crystal; symmetry; case; theory; remark; result
Ni₂CoNbSi₅; Imm2; -; PET-OMat-S (machine-learned potential); -; lowest zone-center optical phonon frequency (negative if imaginary) 88.12 1/cm
Ba₄PTe₂Br; I4/mmm; -; PBEsol; -; enthalpy of formation -1.68 eV per atom
In₃Mg₄Ge; P4/mmm; -; r2SCAN; -; average volume per atom 21.6 Å³ per atom
CsRbRuCl4Br2; I-4m2; -; PBEsol+SOC; -; net magnetic moment μ 0.22 μB per atom
AlCuNiHf; P3̄m1; -; TM; -; electronic density of states near the Fermi level (within about 0.2 eV) 0.468 states/eV per atom
RuMn₄Hf₅; P4/mmm; -; PBEsol; -; "longitudinal acoustic velocity (polycrystalline average) 4.612 km/s; v_t (polycrystal) 2.411 km/s; elastic Debye temperature θ_D 322.0 K"
InGeP; R3m; -; PBEsol; -; incompressibility 43 GPa
NbTi₃Si₂; Cmmm; -; LDA; doubtful: it includes the strain energy of another functional's geometry; energy relative to the ordered Fmm2 structure 12.37 meV/atom
C₂₄H₁₈N₆; P1̄; -; LDA; doubtful: the gap is so narrow that the bands may be crossed or inverted; computed E_g 0.13 eV
1T-niobium disulfide; -; -; HSE06+D3(BJ); -; average volume per atom 17.7 Å³ per atom
RhFeReGe; F4̄3m; -; PBEsol+SOC; -; "electronic density of states near the Fermi level (within about 0.2 eV) 1.039 states/eV per atom; highest spin moment of any atom 1.932 μB; highest atom-resolved orbital moment m_L in absolute value 0.088 μB"
BiNiAu₆; P4/mmm; -; LDA; -; electronic density of states near the Fermi level (within about 0.2 eV) 0.395 states/eV per atom
ScPd5As; P4/mmm; -; r2SCAN+rVV10; -; electronic density of states near the Fermi level (within about 0.2 eV) 0.224 states/eV per atom
AlZn₂Y; P6₃/mmc; -; PBEsol; without LO-TO splitting; ω_max(Γ) 282 1/cm
ordered In₀.₄Ga₀.₆As₀.₈Sb₀.₂; R3m; -; PET-OMat-S (machine-learned potential); without LO-TO splitting; ω_max(Γ) 243 1/cm
In₃PdIrHf₃; P6̄; -; r2SCAN; -; average volume per atom 19.9 Å³ per atom
BeSe₂; Pnnm; -; r2SCAN-L; -; average volume per atom 17.9 Å³ per atom
Ca₄H₆BrCl; C2/m; -1.5% uniaxial strain along [010]; r2SCAN; -; "harmonic mean of the directional hole effective masses 0.273 m_0; strain-induced change in total energy 0.825 meV/atom; σ (uniaxial, tension positive) -1.098 GPa"
Pt₃Sc₂Ca; P4/mmm; -; HSE06; doubtful: it includes the strain energy of another functional's geometry; enthalpy of formation -1.26 eV per atom
Nb₆PbS₁₆; Amm2; at 1 GPa; PET-OMat-S (machine-learned potential); -; average volume per atom 22.9 Å³ per atom
Ca2TiSnPN3; Pm; +2.4% biaxial strain in the (001) plane, other dimensions held; PBEsol; doubtful: the gap is so narrow that the bands may be crossed or inverted; computed lowest direct band-gap energy E_dir 0.105 eV
TbPdAl5; P4/mmm; -; PET-OMat-S (machine-learned potential); -; "modulus of rigidity (Hill average) 56.32 GPa; E_VRH 138.9 GPa; C11 174.4 GPa; C12 24.40 GPa; C13 54.02 GPa; C33 167.5 GPa"
Mn3Ru4Zn; R-3m; -; PET-OMat-S (machine-learned potential); -; "modulus of rigidity (Hill average) 87.98 GPa; E_VRH 229.1 GPa; C11 341.1 GPa; C12 130.3 GPa; C13 106.8 GPa; C33 366.0 GPa"
SnSTe; Aem2; -; r2SCAN+rVV10; -; average volume per atom 27.9 Å³ per atom
Au₂Ca₄Se; P2₁/m; -; r2SCAN; -; mean Se-site bond distance (CN = 4) 2.809 angstrom
BiAcK₂S₄; P2/m; on the lattice of K2AcBiSe4; r2SCAN; -; electron effective mass 0.39 m_0
Al₆Cu₂CoRu; P3m1; -; PBEsol; -; lowest zone-center optical phonon frequency (negative if imaginary) 97.87 1/cm
AuCo₇; Fm3̄m; -; revTPSS; -; "electronic density of states near the Fermi level (within about 0.2 eV) 1.225 states/eV per atom; degree of spin polarisation around E_F -78.26 %; highest spin moment of any atom 1.756 μB"
Al₄AuCuSc₆; I4/mmm; -; optB88-vdW; -; electronic density of states near the Fermi level (within about 0.4 eV) 0.735 states/eV per atom
PdPt₄FeSb; P4/mmm; -; MACE-MPA-0 (machine-learned potential); -; enthalpy of formation -0.24 eV per atom
Cr₂MoNbN₂; P4mm; -1.5% biaxial strain in the (001) plane; r2SCAN; -; "electronic density of states near the Fermi level (within about 0.2 eV) 0.370 states/eV per atom; strain-induced change in total energy 12.34 meV/atom; average in-plane stress (tensile positive) -12.43 GPa"
BiNa₂RbFr₃As; P3m1; on the lattice of Cs3RbNa2BiAs; r2SCAN; -; "avg. NN distance r_NN 3.547 angstrom; mean Fr-site bond distance (CN = 11) 3.949 angstrom"